At the r²SCAN+rVV10 level, the (10-10) face of trigonal Zr$_{6}$CO$_{2}$ (P-31m, trigonal) (9.7 Å film) (remark: doubtful: it includes the strain energy of another functional's geometry) shows a surface energy of 1.90 J/m².

According to DFT-LDA, the (110) face of tetragonal Sc$_{3}$Co$_{2}$Pd (P4/mmm, tetragonal) (8.9 Å film) (remark: doubtful: it includes the strain energy of another functional's geometry) has a surface energy of 1.94 J/m².

At the HSE06 hybrid DFT level, the (11-20) face of trigonal ordered Hf$_{0.5}$Zr$_{0.5}$Sb$_{0.5}$As$_{0.5}$ (P-3m1, trigonal) (3.9 Å film) (remark: doubtful: it includes the strain energy of another functional's geometry) shows a surface energy of 1.04 J/m².

According to DFT (PBEsol), the (100) face of monoclinic RuNi$_{4}$Al$_{5}$ (C2/m, monoclinic) (5.9 Å film) has a surface energy of 2.18 J/m².

According to r²SCAN+D3(BJ), the (11-20) surface of SrRhF6 (R-3m) (3.6 Å film) has a surface energy of 0.31 J/m².

At the DFT (PBEsol) level, the (100) face of tetragonal Mn$_{2}$Fe$_{5}$Al (I4/mmm, tetragonal) (7.7 Å film) shows a surface energy of 2.92 J/m².

At the HSE06 hybrid DFT level, the (001) face of monoclinic ordered KTe$_{0.5}$Se$_{1.5}$ (P2$_{1}$/c, monoclinic) (12.5 Å film) shows a surface energy of 0.10 J/m².

At the DFT (PBEsol) level, the (101) face of tetragonal Ti$_{2}$VGe$_{2}$ (P4/mbm, tetragonal) (6.2 Å film) shows a surface energy of 2.31 J/m².

At the r2SCAN meta-GGA level, the (10-10) face of rhombohedral Ti$_{3}$N (R-3c, rhombohedral) (5.9 Å film) shows a surface energy of 2.49 J/m².

According to r2SCAN meta-GGA, the (001) face of orthorhombic MgZrRh (Pnma, orthorhombic) (12.2 Å film) has a surface energy of 1.93 J/m².

At the PBEsol+D3(BJ) level, the (110) face of cubic CsKSiH$_{6}$ (F-43m, cubic) (11.4 Å film) (remark: doubtful: it includes the strain energy of another functional's geometry) shows a surface energy of 0.34 J/m².

At the DFT (PBEsol) level, the (010) surface of InGa2N2As (Imm2) (3.6 Å film) shows a surface energy of 0.54 J/m².